[r2SCAN+rVV10] pseudomorphic molybdenum on a single layer of WS2: lower principal lattice-mismatch strain referenced to the film material's bcc (110) plane (positive in tension) = 0.9 %, higher principal in-plane strain of the film from lattice mismatch, relative to its own bcc (110) (tensile > 0) = 23.5 %, epitaxial strain relative to fcc (111) at the same volume per atom (positive = tensile) = 13.2 %
[r2SCAN+rVV10] Ta grown pseudomorphically on Pd(111): lower principal lattice-mismatch strain referenced to the film material's bcc (110) plane (positive in tension) = -16.5 %, higher principal in-plane strain of the film from lattice mismatch, relative to its own bcc (110) (tensile > 0) = 2.3 %, epitaxial strain relative to fcc (111) at the same volume per atom (positive = tensile) = -6.3 %
[r2SCAN+rVV10] pseudomorphic Fe on graphene: lower principal lattice-mismatch strain referenced to the film material's bcc (110) plane (positive in tension) = -14.0 %, higher principal in-plane strain of the film from lattice mismatch, relative to its own bcc (110) (tensile > 0) = 5.3 %, epitaxial strain relative to fcc (111) at the same volume per atom (positive = tensile) = -3.5 %
[r2SCAN+rVV10] W grown pseudomorphically on Ti(0001): lower principal lattice-mismatch strain referenced to the film material's bcc (110) plane (positive in tension) = -7.4 %, higher principal in-plane strain of the film from lattice mismatch, relative to its own bcc (110) (tensile > 0) = 13.4 %, epitaxial strain relative to fcc (111) at the same volume per atom (positive = tensile) = 4.0 %
[r2SCAN+rVV10] pseudomorphic Co on V(110): lower principal misfit strain (positive if stretched) (against its own hcp (0001)) = -1.4 %, higher principal misfit strain (positive if stretched) (against its own hcp (0001)) = 20.8 %, equi-biaxial in-plane strain referenced to volume-matched bcc (110) (positive = tensile) = 7.7 %
[r2SCAN+rVV10] pseudomorphic tantalum on a single layer of MoS2: lower principal lattice-mismatch strain referenced to the film material's bcc (110) plane (positive in tension) = -3.7 %, higher principal in-plane strain of the film from lattice mismatch, relative to its own bcc (110) (tensile > 0) = 17.9 %, epitaxial strain relative to fcc (111) at the same volume per atom (positive = tensile) = 8.1 %
[r2SCAN+rVV10] Cu grown pseudomorphically on Fe(110): lower principal misfit strain (positive if stretched) (against its own fcc (111)) = -7.4 %, higher principal misfit strain (positive if stretched) (against its own fcc (111)) = 13.4 %, equi-biaxial in-plane strain referenced to volume-matched bcc (110) (positive = tensile) = 1.0 %
[r2SCAN+rVV10] pseudomorphic W on Ag(111): lower principal lattice-mismatch strain referenced to the film material's bcc (110) plane (positive in tension) = -8.8 %, higher principal in-plane strain of the film from lattice mismatch, relative to its own bcc (110) (tensile > 0) = 11.7 %, epitaxial strain relative to fcc (111) at the same volume per atom (positive = tensile) = 2.4 %
[r2SCAN+rVV10] Re grown pseudomorphically on W(110): lower principal misfit strain (positive if stretched) (against its own hcp (0001)) = -6.2 %, higher principal misfit strain (positive if stretched) (against its own hcp (0001)) = 14.9 %, equi-biaxial in-plane strain referenced to volume-matched bcc (110) (positive = tensile) = 2.7 %
[r2SCAN+rVV10] pseudomorphic V on Al(111): lower principal lattice-mismatch strain referenced to the film material's bcc (110) plane (positive in tension) = -5.2 %, higher principal in-plane strain of the film from lattice mismatch, relative to its own bcc (110) (tensile > 0) = 16.1 %, epitaxial strain relative to fcc (111) at the same volume per atom (positive = tensile) = 6.4 %
[r2SCAN+rVV10] Mo grown pseudomorphically on Al(111): lower principal lattice-mismatch strain referenced to the film material's bcc (110) plane (positive in tension) = -10.3 %, higher principal in-plane strain of the film from lattice mismatch, relative to its own bcc (110) (tensile > 0) = 9.9 %, epitaxial strain relative to fcc (111) at the same volume per atom (positive = tensile) = 0.7 %
[r2SCAN+rVV10] Zn grown pseudomorphically on Nb(110): lower principal misfit strain (positive if stretched) (against its own hcp (0001)) = 3.7 %, higher principal misfit strain (positive if stretched) (against its own hcp (0001)) = 27.0 %, equi-biaxial in-plane strain referenced to volume-matched bcc (110) (positive = tensile) = 7.9 %
[r2SCAN+rVV10] pseudomorphic Nb on Rh(111): lower principal lattice-mismatch strain referenced to the film material's bcc (110) plane (positive in tension) = -18.7 %, higher principal in-plane strain of the film from lattice mismatch, relative to its own bcc (110) (tensile > 0) = -0.4 %, epitaxial strain relative to fcc (111) at the same volume per atom (positive = tensile) = -8.7 %
[r2SCAN+rVV10] Ti grown pseudomorphically on Mo(110): lower principal misfit strain (positive if stretched) (against its own hcp (0001)) = -12.3 %, higher principal misfit strain (positive if stretched) (against its own hcp (0001)) = 7.4 %, equi-biaxial in-plane strain referenced to volume-matched bcc (110) (positive = tensile) = -3.3 %
[r2SCAN+rVV10] pseudomorphic V on Pd(111): lower principal lattice-mismatch strain referenced to the film material's bcc (110) plane (positive in tension) = -7.5 %, higher principal in-plane strain of the film from lattice mismatch, relative to its own bcc (110) (tensile > 0) = 13.2 %, epitaxial strain relative to fcc (111) at the same volume per atom (positive = tensile) = 3.8 %
[r2SCAN+rVV10] Fe grown pseudomorphically on Ag(110): lower principal misfit strain (positive if stretched) (against fcc (110) at the same volume per atom) = 13.3 %, higher principal misfit strain (positive if stretched) (against fcc (110) at the same volume per atom) = 13.4 %